Simulation summary

When tetragonal Ge$_{6}$La$_{2}$Mn$_{6}$Sr in I4/mmm, No. 139 is calculated with DFT-r2SCAN, the quadrupole coupling size (La) is 2.31 MHz and the highest NQR line (La) is 0.496 MHz.

When tetragonal LaO$_{4}$RhSr in I4mm, No. 107 is calculated with DFT-r2SCAN, the bulk over shear modulus is 2.29, the longitudinal sound speed is 6.08 km/s, the transverse sound speed is 3.19 km/s, the mean sound speed is 3.57 km/s, the Debye temperature is 442 K and the minimum lattice thermal conductivity is 1.2 W/(m K).

When tetragonal BLaRh$_{2}$Zn$_{2}$ in P4/mmm, No. 123 is calculated with DFT-r2SCAN, the shear modulus is 81.1 GPa, the Young's modulus is 202 GPa, the Poisson ratio is 0.25, the density is 8.21 g/cm³, the hydrostatic bulk modulus is 131 GPa and the universal anisotropy index is 0.34.

When monoclinic AuBr$_{2}$Cs$_{6}$H$_{3}$ in C2/m, No. 12 is calculated with r2SCAN+rVV10, the electron density of states mass is 1.4 m_e, the effective density of conduction states at 300 K is 4.3e+19 per cm³, the distance to the next conduction band is 0.54 eV, the hole mass is 2.3 m_e, the hole density of states mass is 3.3 m_e and the effective density of valence states at 300 K is 1.5e+20 per cm³.